ordered GaP0.5Sb0.5 [F-43m, #216] was studied in DFT (PBEsol), where its theoretical band gap equals 0.00 eV.